Simulation summary

Crystal; Space group; System; Method; Result
GaAl6P7; R3m; on the lattice of GaAl6As7; HSE; calculated minimum direct band gap 2.532 eV
tetragonal La₄Ni₂Zn₂BC; I4/mmm, tetragonal; -; MACE-MPA-0 (machine-learned potential); lowest q = 0 optical phonon frequency ν_opt (minus sign if imaginary) -33.99 cm-1